DFT results

Within r2SCAN+rVV10, the band of the Si-O stretch of OH bonded to Si (mixed with the bend of OH bonded to Si; motion of the slab's own bonds; 5 modes per cell) at the reacting site before the step O-H* + RuCp2 → O-Ru(C5H5)* + CpH on alpha-cristobalite SiO$_{2}$ (101) surface carrying 4.9 × 10¹⁴ single silanols/cm² (1.6 nm² supercell) is found to have an average bond length for the stretching mode of 1.630 Å, a Cartesian spring constant between the bonded atoms along the internuclear axis of 26.4 eV/Å² and a share of the assigned vibration in the band of 51 %.
Within HSE06 ΔSCF, an O atom (bonded to 4 Al at 1.79 to 2.08 Å; 2.5 Å from the defect's centre; 2.9 Å into the amorphous Al2O3 from the interface) at an O vacancy (charge +2; 3.5 Å into the amorphous Al2O3 from the interface) in a stack of Ge(001)–Al$_{2}$O$_{3}$ interface (remark: atoms' shifts narrowly missed their lab check; one small model of the interface; includes a wider rearrangement of the stack) is found to have an oxygen 1s binding energy minus its average over the interior of the amorphous Al$_{2}$O$_{3}$ lacking the defect of 1.39 eV.
Within DFT-r2SCAN, an H atom (neighbours Zn at 1.68 Å (which has 4 O), Ga at 1.73 Å (3 O); nearest O at 2.42 and 2.50 Å) at an O vacancy holding one H (charge -1; as H on metal; the missing O was bonded to 2 Ga and 1 Zn; nearest metals Ga at 1.5 Å, Ga at 1.5 Å, Zn at 2.1 Å, Zn at 3.5 Å and Zn at 3.6 Å) in a-InGaZnO (In:Ga:Zn = 1:4:1) (remark: such values missed their lab check, which had only other elements; a learned potential made the glass; metals trap two of the electrons, and in HSE06 such forms are almost never as stable as charge +1) is found to have a ²H quadrupole coupling constant C_Q of 0.058 MHz and an EFG asymmetry parameter η of 0.42.
Within DFT-PBEsol, the band of the bend of OH bonded to Ga and In (the higher in wavenumber of 2 such; one mode per cell) at the reacting site after the step O-ZrCl3* + H2O → O-ZrCl2(OH)* + HCl (earlier: ZrCl4 binds at O-H and loses Cl as HCl) on amorphous InGaZnO$_{4}$ surface with 6.9 OH groups per nm² (1.2 nm² supercell) (remark: not checked against measurements; one small patch, and a learned potential made the glass; other bonds also changed, which the equation doesn't show; the product may have lower forms; rough, from few k-points) is found to have an infrared intensity per cell, sum of the two in-plane polarizations of 93 km/mol.
gaseous WCl5(NiPr2)⁻ (doublet, anion of: pentachloro(diisopropylamido)tungsten) was studied in ωB97X-D3(BJ), where its ZPE correction equals 5.565 eV.
The Fe$_{Ga}$–Mg$_{Ga}$ pair in α-GaN (charge 0, spin 2, about Cs symmetry, nucleus: Fe with 4 N at 1.85 to 1.93 Å, part of the defect and with the most spin) was studied in DFT-HSE06 (remark: transition-metal guests' couplings missed their lab check; the orbital term is left out, and may be large), where its isotropic ⁵⁷Fe hyperfine coupling constant A$_{iso}$ equals -14.3 MHz and its anisotropic ⁵⁷Fe hyperfine coupling constant b (A∥ = a + 2b) equals -1.52 MHz.
an O vacancy at the 180° domain wall on (010) in polar orthorhombic (Pca2₁) HfO$_{2}$ (with the tetragonal pattern reversed and the polar layers in register, which is locally Pbca, at -2% biaxial strain across the polar axis, charge +2, defect at (0.25, 0.75, 0.25) of the non-polar parent's cell, 3-fold O site, one defect per 52 Å² of wall, wall moving with oxygen crossing the cation plane) was studied in LDA on r2SCAN+rVV10 geometries (remark: not checked against measurements; uncorrected for its images' field, which can attract the wall), where its energy barrier for the DW to step through the point defect, easy direction of motion equals 0.904 eV, its barrier to the wall stepping through the defect in the less favourable direction equals 1.015 eV, its overall migration barrier of the domain wall past the defect in the easier direction equals 1.073 eV and its overall energy barrier for the domain wall to pass the defect, harder direction equals 1.073 eV.
Ag$_{Al}$ in corundum (Al$_{2}$O$_{3}$) (μ$_{tot}$(q = -1) = 1 μB, μ$_{tot}$(q = -2) = 0 μB) was studied in HSE06 + one-dimensional multiphonon theory (remark: from an extrapolated curve; other routes probably dominate; such values missed their lab check badly, and real capture can be far faster), where its direct nonradiative multiphonon hole capture cross section at T = 300 K, initial charge state -2 equals 2.3e-23 cm², its direct nonradiative multiphonon hole capture cross section at T = 150 K, initial charge state -2 equals 3.5e-24 cm², its direct nonradiative multiphonon hole capture cross section at T = 450 K, initial charge state -2 equals 2.2e-22 cm², its direct multiphonon rate coefficient for hole capture at T = 300 K into the defect with initial charge q = -2 equals 1.9e-16 cm³/s and its local Arrhenius activation energy of the cross-section for capturing a hole at charge -2, near 300 K equals 0.12 eV.
Re$_{Sc}$ in cubic Sc$_{2}$O$_{3}$ (site 8a, first coordination shell 6 × O, average site–O distance 2.12 Å) was studied in r2SCAN with HSE06 band edges, where its highest thermodynamically stable charge state equals 4 e and its q$_{min}$ (lowest stable charge state) equals -2 e.
Within r2SCAN-D4/SMD//B3LYP-D4, the aqueous cleavage of the Si-Si bond of SiH(OSiH3)2-SiH3 (a cluster model of silicon's native oxide) by F⁻ with NH4⁺ (3 additional explicit water molecules, 1 M preassociated etchant, associative pathway) (remark: this method missed its lab check) is found to have a ΔG of the reactant complex vs. separated reactants (25 °C) of 22.6 kJ/mol, a Gibbs free energy of the first transition state (Si-F bond formation) relative to the separated reactants at 25 °C of 38.8 kJ/mol, a Gibbs free energy at 25 °C of adduct intermediate Int1 referenced to the infinitely separated reactants of 27.3 kJ/mol, a ΔG‡ of TS2 (Si–Si scission, 25 °C) measured from the separated reactants of 60.3 kJ/mol, a G(INT2) − G(separated reactants) at 25 °C (bond broken, new group on the center) of 43.0 kJ/mol and a ΔG(separated reactants → TS3) at 25 °C with 2 H transfers in TS3 of 42.8 kJ/mol.
Within r2SCAN ΔSCF on r2SCAN+rVV10 geometries, an N atom (in C5H16NSi2; bonded to H and 2 Si, and to Co of the surface) of reacted SiMe3(NHSiMe3) (split into C5H16NSi2 (on Co) and CH3 (on Co)) on clean (0001) surface of cobalt (at a coverage of 0.68/nm²) (remark: its lab check passed, but had no case like this; other products may be lower) is found to have a N 1s BE (vs. E$_{F}$, one-point calibration to experiment) of 397.76 eV.
Within DFT-r2SCAN, vacancy-mediated migration of Y in MoN in Pnma, no. 62 (on the Mo site, paired with a V_Mo, axes b < c < a) (remark: not checked against measurements; the perfect host can distort, which makes this less sure; a structure wasn't relaxed in its final electronic state; activation energies built on it missed their lab check) is found to have a migration energy along [010] of 3.40 eV, an in-plane (100) migration barrier, upper bound of 3.59 eV, an upper limit on the migration energy for diffusion in all three dimensions of 3.73 eV and an E$_{saddle}$,max (solute hops) − E$_{min}$ (solute–vacancy pair) of 0.87 eV.
Within DD-PBE0 on HSE06 geometries, Li$_{Ga}$ in monoclinic Ga$_{2}$O$_{3}$ (charge 0, spin 1, on the Ga site with 4 O at a mean 1.84 Å, about C1 symmetry, nucleus: Ga with 4 O at 1.82 to 1.89 Å, 3.54 Å from the atom with the most spin) is found to have a C$_{Q}$(⁶⁹Ga) of -24.5 MHz and a Voronoi atomic spin population ρ of -0.006 electrons.
Within r2SCAN-D4//ωB97X-D3(BJ), the gas-phase dissociation S(NHMe)(NEtMe) → S(NHMe) + NEtMe (remark: not checked against measurements) is found to have a bond dissociation energy D_0 of 1.83 eV.
An ordered monolayer of the sulfonic acid C8H18O3S (R-SO3H → RSO3* + H*, R = octyl, H* on a surface anion) on pristine (110) surface of rutile SnO$_{2}$ (3.11 molecules/nm², 2 per cell) was studied in BEEF-vdW on rev-vdW-DF2 geometries (remark: this kind of calculation missed its lab check; sensitive to the slab's thickness; such changes were mostly too negative), where its surface-dipole contribution to the work function change on coating (vacuum-level step, no band bending) equals -1.21 eV.
C_i near the Al$_{2}$O$_{3}$/4H-SiC(0001) interface (3.1 Å into the amorphous Al$_{2}$O$_{3}$ from interface 1, the Si face, (0001), of 4H-SiC against Al$_{2}$O$_{3}$, bonded to 1 Al + 2 O at charge +2, bonded to 4 Al at charge -4) was studied in TASK (remark: one site in one model; a metastable level in HSE06; includes a wider rearrangement of the stack; its depth differs with its charge; the same calculation in HSE06 missed its lab check), where its ε(-1/-2) − E$_{VBM}$, 4H-SiC equals 1.57 eV.
Within PBEsol on r2SCAN geometries, tin interstitial in amorphous Ta$_{39}$Al$_{14}$N$_{47}$ (relaxed from the largest voids, site-averaged) (remark: the same calculation in r2SCAN missed its lab check; a learned potential made the glass; single hops understate the barrier to diffusion) is found to have an activation energy of the lowest-barrier elementary jump of 2.02 eV and a transition-state solution energy for the easiest hop, relative to bulk tin of 4.25 eV.
yttrium at the coincidence-lattice interface of molybdenum (110) with the aluminum-terminated (0001) face of α-phase Al$_{2}$O$_{3}$ (Γ = 1/0.77 atoms/nm², 11:4 interface supercell, twisted by 7.1°, Al$_{2}$O$_{3}$ lattice strained 2.4% and -3.9%) was studied in RPBE (remark: the same calculation in r2SCAN missed its lab check; an idealized interface, with no sites tried inside the Al2O3; the cell's two interfaces act on each other across the thin layer), where its Rice-Wang strengthening energy per solute atom (positive = strengthening, negative = embrittling), solute remaining on the Mo surface equals 0.22 eV.
The Zr$_{La}$–Vac$_{O}$ pair in A-La$_{2}$O$_{3}$ (charge -2, spin 3/2, on the O site with 4 La at a mean 2.39 Å, about C3v symmetry, nucleus: O with 4 La at 2.34 to 2.49 Å, 5.9 Å from the atom with the most spin) was studied in DFT-HSE06, where its ¹⁷O HFC principal value A$_{ii}$ (lowest in magnitude) equals -2.00 MHz, its intermediate-magnitude principal value of the ¹⁷O hyperfine tensor equals -2.00 MHz, its ¹⁷O HFC principal value A$_{ii}$ (greatest in magnitude) equals -2.69 MHz and its core contribution to the ¹⁷O Fermi contact term equals 0.13 MHz.
The C$_{N}$–Sc$_{Al}$ pair in w-AlN (lowest-energy configuration for each charge state) was studied in DFT-HSE06 (remark: not checked against measurements), where its formation energy relative to the unstrained crystal at -1.5% hydrostatic volume strain, defect charge 0 equals 204 meV, its formation energy relative to the unstrained crystal at +1.5% hydrostatic volume strain, defect charge 0 equals -199 meV, its formation enthalpy change of the defect in charge state 0 with -2% equibiaxial strain in the (001) plane equals 607 meV, its formation enthalpy change of the defect in charge state 0 with +2% equibiaxial strain in the (001) plane equals -612 meV, its strain-induced shift in formation energy for the lowest-energy defect orientation, uniaxial stress along [100], -1% strain, q = 0 equals 107 meV and its strain-induced shift in formation energy for the lowest-energy defect orientation, uniaxial stress along [100], +1% strain, q = 0 equals -110 meV.
One C atom captured by the Ni monovacancy in NiSi$_{2}$ in Fm-3m, no. 225 was studied in DFT-r2SCAN (remark: not checked against measurements), where its log10 of the vacancy concentration per host atom required to trap 50% of the C at 100 °C equals -21.4, its log10 of the vacancy concentration per host atom required to trap 50% of the C at 400 °C equals -11.9 and its log10 of the vacancy concentration per host atom required to trap 50% of the C at 800 °C equals -7.5.
the reaction RhO(CH2CHCH2)* → RhO* + CH2CHCH2* on Rh(100) was studied in harmonic transition-state theory on rev-vdW-DF2 (remark: this method missed its lab check on barriers), where its log10 k$_{fwd}$ (s⁻¹) at 200 °C equals 10.0, its log10 k$_{fwd}$ (s⁻¹) at 300 °C equals 10.5, its log10 k$_{fwd}$ (s⁻¹) at 400 °C equals 11.0 and its lg(k$_{rev}$/s⁻¹) at 300 °C, site-normalised, unit coverages equals 10.1.
(benzene)(1,3-cyclohexadiene)ruthenium adsorbed on bare RuAl(110) (associative (non-dissociative) adsorption at 1.00 nm⁻²) was studied in r2SCAN+rVV10 (remark: partly dissociated, with a bond stretched by over 18%; at best metastable, as a reacted form is lower in r2SCAN+rVV10), where its min d(Ru–Ru) (adsorbate–substrate) equals 2.35 Å, its largest adsorption-induced change in Ru-C bond length equals 1.938 Å and its largest adsorption-induced change in C-C bond length equals 0.110 Å.
the reaction Mo(NH)F4* + H* → Mo(NH)F3* + HF* on Mo/N-terminated β-Mo2N(001) was studied in RPBE//rev-vdW-DF2 (remark: only an estimate, as no saddle converged), where its activation energy relative to the separately adsorbed reactants equals 1.98 eV.